SiCl4 on an unpassivated Si0.5Ge0.5(100) film surface, buckled dimers, primitive (2×2) reconstruction, coverage 0.82 per nm², reacted: split into SiCl3 (on Ge) and Cl (on Si), 1 Si-Cl bond opened by HSE06-D3//r²SCAN+rVV10 (remark: the same calculation in r2SCAN+rVV10 missed its lab check; one random arrangement of the alloy; other products may be lower) → adsorption energy with surface reaction, referenced to the gas-phase molecule (exothermic negative) -2.48 eV
amorphous InGaZnO4 (cooled at 270 K/ps), In atom (bonded to 5 O; 3.17 Å from the defect) at interstitial H (charge -1; as a hydroxyl; nearest metals Zn at 2.1 Å, Ga at 2.3 Å, Ga at 2.5 Å, In at 2.9 Å and In at 3.2 Å) by LAK on r²SCAN geometries (remark: such values missed their lab check, which had only other elements; a learned potential made the glass; metals trap two of the electrons, and in HSE06 such forms are almost never as stable as charge +1; includes a lasting rearrangement of the glass) → ¹¹⁵In quadrupolar coupling constant C_Q 252 MHz
polar orthorhombic (Pca21) HfO2 with Mg on 6.25% of the cation sites and compensating vacancies on 3.12% of the O sites, stress-free, one quasi-random Hf30Mg2O62 cell, uniform polarization reversal with the polar and spacer layers swapping roles by r²SCAN+rVV10 (remark: another path to the same state is lower) → V_TS per cation 35.32 Å^3, calculated band gap (at the transition state) 4.15 eV
bare Ru(0001), surface Ru atom (bonded to H and 9 Ru, and to S of the adsorbate; 0.1 Å above the adsorbate-free surface's top heavy atom) beside reacted BuSH (split into C4H9S (on Ru) and H (on Ru)), coverage 0.99 per nm² by r²SCAN on r²SCAN+rVV10 geometries (remark: other products may be lower) → net Bader charge of the ruthenium atom in the ground state 0.12 e, atoms-in-molecules (AIM) charge on Ru with the core vacancy present and its charge counted -0.18 e
a-Al2O3 with a surface OH coverage of 7.2 per nm², Mo(CO)6 adsorbed on a full inhibitor layer of CF3COOH (bound by CF3COOH + OH* → C2O2F3* + H2O; 3.6 per nm²), 1.11 nm² cell by transition-state theory on optB88-vdW//r²SCAN+rVV10 (remark: not checked against measurements; one patch of a glass that a learned potential made; the slab has a lower form; with estimated vibrations) → Arrhenius E_a for molecular desorption at 250 °C 0.68 eV, decadic logarithm of the molecular desorption rate constant in s⁻¹ at 150 °C 8.3, decadic logarithm of the molecular desorption rate constant in s⁻¹ at 250 °C 9.9, decadic logarithm of the molecular desorption rate constant in s⁻¹ at 350 °C 10.9
the reaction CFO* → CO* + F* on W(110) by r²SCAN+rVV10//rev-vdW-DF2 (remark: not checked against measurements) → reaction energy E_rxn, non-interacting separate adsorbates -1.33 eV
WC (space group P-6m2), vacancy-assisted Cu migration, on C's site, paired with a vacancy of C, rich limits set by the pure elements or spontaneous vacancies, ignoring other compounds by RPBE on r²SCAN geometries (remark: the same calculation in r2SCAN missed its lab check; diffusion in real samples may be far faster) → E_a for diffusion, equilibrium c_v, W-rich 4.17 eV, E_a for diffusion, equilibrium c_v, C-rich 4.58 eV
a-SiO2 with a surface OH coverage of 4.1 per nm², reaction Mo(MeCp)(CO)2(NO) → Mo(MeCp)(CO)(NO)* + CO (Mo(MeCp)(CO)2(NO) = dicarbonyl(methylcyclopentadienyl)(nitrosyl)molybdenum), 1.45 nm² cell, gas at 10 Pa by transition-state theory on ωB97M-V//r²SCAN+rVV10 (remark: r2SCAN+rVV10 missed its lab check on sticking probabilities; a lower path may exist; one patch of a glass that a learned potential made; the slab has a lower form; with estimated vibrations) → log10 of the rate constant from the adsorbed state in s⁻¹ at 250 °C -4.0
reaction AlH2(hfac)* → AlH(hfac)* + H* on Al-terminated θ-CuAl2(001), hfac: hexafluoroacetylacetonate by RPBE//rev-vdW-DF2 → E_TS − E_IS, with the adsorbed reactant as initial state 0.57 eV, apparent activation energy relative to the gas-phase reactant -0.52 eV
GaN (wurtzite), B content 6.25% of cation sites, stress-free, one quasi-random Ga45B3N48 cell by HSE (remark: not checked against measurements) → c-axis longitudinal acoustic velocity with piezoelectric stiffening 8.33 km/s
gas-phase dissociative electron attachment e⁻ + Si(SiMe3)Cl2 → SiCl2⁻ + SiMe3 by CCSD(T)//ωB97X-D3(BJ) (remark: not checked against measurements) → thermochemical reaction threshold ΔE(0 K) 0.60 eV
a-In-Zn-O (cation ratio In:Zn = 1:2), O atom (neighbours Zn at 1.99 Å (which has 4 O), Zn at 2.02 Å (4 O), Zn at 2.07 Å (4 O), In at 2.25 Å (5 O); 3.0 Å from the defect) at an O vacancy (charge +1; the missing O was bonded to 2 In and 1 Zn; nearest metals Zn at 1.7 Å, In at 1.8 Å, In at 2.3 Å, In at 3.3 Å and Zn at 3.6 Å) by LAK on r²SCAN geometries (remark: a learned potential made the glass; this form is never the stable one in HSE06) → local s spin magnetization inside the PAW sphere 0.005 electrons, p-projected spin density integrated over the atomic PAW sphere 0.078 electrons
gas-phase ZrF2(OH)2 fragmenting into ZrF(OH)2 and atomic fluorine by B2GP-PLYP-D3(BJ)//ωB97X-D3(BJ) (remark: not checked against measurements) → bond dissociation energy D_0 6.69 eV
AlAs (space group F-43m), Bi substituting for As at the (110) antiphase boundary, after sliding sideways from the ideal structure, charge 0 by r²SCAN → d_min(Bi–X) at the site nearest the fault plane, X = any neighboring atom 2.686 Å, d_NN(Bi) far from the fault 2.649 Å, ΔV_rel at a site remote from the fault plane 15.2 Å^3
clean molybdenum (110) surface, H2 adsorbed on a full inhibitor layer of pyrrole (bound by pyrrole → C4H4N* + ½ H2; 4.6 per nm²), 1.54 nm² cell, gas at 10 Pa by transition-state theory on r²SCAN+rVV10 (remark: this method missed its lab check on layers' densities and losses) → log10 of the equilibrium fractional coverage of the molecular (non-dissociated) precursor state at 250 °C, ignoring its reactions -7.7
M-phase (P21/c) ZrO2 (001) film with 6 layers of metal ions and vacuum on both sides, with 2 HF taken up on each face per 27 Å² cell by r²SCAN+rVV10 (remark: not checked against measurements) → ECN of cation layer 1 from each surface, averaged over the two sides 6.8, ECN of cation layer 2 from each surface, averaged over the two sides 6.7, ECN of cation layer 3 from each surface, averaged over the two sides 6.8
ion-pair process e⁻ + C5F10O → [CF3CFC(O)CF3]⁻ + [CF3]⁺ + e⁻ (gas phase), parent molecule: perfluoro(3-methyl-2-butanone) by ωB97M-V//ωB97X-D3(BJ) (remark: not checked against measurements) → thermochemical reaction threshold ΔE(0 K) 9.11 eV
ZrSi2(110) (space group Cmcm), outer planes as cut: Zr/Si/Si/Si at depths of 0.0/0.5/1.2/1.6 Å, axes: 3.7 × 14.8 × 3.7 Å by rev-vdW-DF2 (remark: not checked against measurements) → E_surf 2.01 J/m2
near-interfacial V_O in a stack of nitrided SiO2 on the polar basal planes of 4H-SiC, 4.3 Å into the amorphous SiO2 from interface 2, the C face, (000-1), of 4H-SiC against nitrided SiO2, at a site bonded to 2 Si by HSE (remark: one site in one model; one charge is only metastable; this method missed its lab check) → defect level (+1/0) above E_V of 4H-SiC -0.58 eV, E_CBM − ε(+1/0) in 4H-SiC 3.71 eV, +1/0 CTL referenced to the VBM of amorphous SiO2 1.73 eV, (+1/0) charge transition level below the CBM of amorphous SiO2 5.74 eV
Ta(CH3O)3* → Ta(CH3O)2* + CH3O* on Al-terminated Al3Ta(110) by optB88-vdW//rev-vdW-DF2 (remark: the same calculation in rev-vdW-DF2 missed its lab check) → E_TS − E_IS, with the adsorbed reactant as initial state 0.72 eV
NH2/NH-terminated amorphous Si3N4 (4.3 NH2/nm², 4.3 NH/nm²), reaction N-H* + Ru(EtCp)2 → N-Ru(EtCp)* + EtCpH (Ru(EtCp)2 = bis(ethylcyclopentadienyl)ruthenium) at a full inhibitor layer of CF3COOH (bound by CF3COOH + NH2* → C2O2F3* + NH3; 3.4 per nm²), 1.16 nm² cell, gas at 10 Pa by transition-state theory on ωB97M-V//r²SCAN+rVV10 (remark: not checked against measurements; its edge-sharing tetrahedra may be unusually reactive; one patch of a glass that a learned potential made; the slab has a lower form; with estimated vibrations) → base-10 logarithm of the per-site net rate in s⁻¹ at 150 °C, assuming no competing reactions -42.5, base-10 logarithm of the per-site net rate in s⁻¹ at 250 °C, assuming no competing reactions -34.6, base-10 logarithm of the per-site net rate in s⁻¹ at 350 °C, assuming no competing reactions -29.3
monoclinic (P21/c) HfO2 with Sn on 25% of the cation sites, stress-free, one quasi-random Hf24Sn8O64 cell by r²SCAN+rVV10 → effective coordination number (ECN) of Sn 6.1, mean bond length of tin atoms 2.084 Å, effective coordination number (ECN) of Hf 6.5, mean bond length of hafnium atoms 2.117 Å, effective coordination number (ECN) of O 3.3, mean bond length of oxygen atoms 2.113 Å
CH3C* on Si-terminated Mo3Si(110) by rev-vdW-DF2 → minimum adsorbate–surface C–Si distance 1.92 Å, minimum adsorbate–surface C–Mo distance 2.11 Å, intra-adsorbate C–C bond length 1.51 Å, d_C–H of the adsorbed species 1.10 Å
O-covered Ir(111) (0.25 ML, fcc sites, 2×2), surface Ir atom (bonded to 9 Ir, and to F of the adsorbate; 1.3 Å below the adsorbate-free surface's top heavy atom) beside intact adsorbed hexafluorobutadiene, coverage 0.98 per nm² by r²SCAN+rVV10 (remark: at best metastable, as a reacted form is lower; a bond of the surface opens) → min. Ir-Ir bond distance 2.62 Å, largest bond length d(Ir–Ir) 2.78 Å, substrate–adsorbate bond distance d(Ir–F) 2.33 Å
Sb in place of one Si atom 4.2 Å below the Ru/Si-terminated CsCl-type RuSi(110) surface by RPBE on rescaled rev-vdW-DF2 geometries (remark: the same calculation in rev-vdW-DF2 missed its lab check on pure metals) → energy change on replacing one silicon atom with antimony drawn from gaseous SbH3 less 3/2 H2, the removed atom going to solid silicon 1.53 eV
amorphous indium gallium zinc oxide with an atomic ratio of In:Ga:Zn = 2:2:1, Ga atom (bonded to 4 O at 1.80 to 1.98 Å), defect-free, quenched sample 3 by LAK on r²SCAN geometries (remark: such values missed their lab check; a learned potential made the glass) → ⁷¹Ga C_Q 28.2 MHz
amorphous In-Ga oxide (In:Ga = 3:1), In atom (bonded to 5 O at 2.07 to 2.23 Å), defect-free, quenched sample 4 by r²SCAN with semicore states (remark: such values missed their lab check, which had only other elements; a learned potential made the glass) → ¹¹⁵In quadrupolar coupling constant C_Q 143 MHz
amorphous In-Ga-Zn oxide (In:Ga:Zn = 1:1:2), O atom (bonded to 2 In and 1 Ga; 3.19 Å from the defect) at an O vacancy (charge +2; the missing O was bonded to 1 In, 1 Ga and 2 Zn; nearest metals Zn at 2.4 Å, In at 2.5 Å, Zn at 2.7 Å, Zn at 2.9 Å and Ga at 3.0 Å) by LAK on r²SCAN geometries (remark: such values missed their lab check; a learned potential made the glass; includes a lasting rearrangement of the glass) → NQCC C_Q for ¹⁷O 4.04 MHz
the reaction BH2OC(CF3)(CHC(CF3)(O))* → hfac* + BH2* on Rh(211), hfac: hexafluoroacetylacetonate by optB88-vdW//rev-vdW-DF2 (remark: not checked against measurements) → reaction energy E_rxn, non-interacting separate adsorbates 0.19 eV
TiN (space group Fm-3m), surface step with line direction [011] on the (100) plane, unreconstructed, one layer high, from the vicinal (7 -1 1) surface with terraces 10.4 Å wide, lowest-energy edge termination in PBEsol at midway chemical potentials, whose least coordinated atom is N with 3 neighbours, with 0.5 more N atoms per period than the crystal and its terraces would have by GGA-PBEsol → relaxation-induced lowering of the step energy E_step per repeat unit along the edge 686 meV, number of missing neighbors within 2.53 Å per step period, in excess of those of the terraces 2, repeat distance along the step 2.98 Å, step height h 2.11 Å
CoAl/Al0.67Sc0.33N/CoAl stack in short circuit ((0001)-oriented wurtzite film, Al-terminated (001) electrodes), 8 cation planes thick, ordered alloy with zigzag chains of the rarer cation, CsCl-type CoAl strained to fit the film, abrupt single-domain model by PBEsol on r²SCAN+rVV10 geometries (remark: the same calculation in HSE06 missed its lab check; sensitive to spin) → n-type Schottky barrier with polarisation pointing away from the interface 0.43 eV, φ_Bn at the interface where P points from the film into the electrode 1.23 eV, E_F − E_V at the interface that the polarisation points away from 2.47 eV, Φ_p (P pointing toward the interface) 1.67 eV
HF adsorbed on fluorinated anatase TiO2(101), with 5.2 terminal F and 5.2 bridging F per nm², coverage 0.86 per nm², intact by RPBE-D3//r²SCAN+rVV10 (remark: not checked against measurements) → E_slab+ads − E_slab − E_ads,free -0.18 eV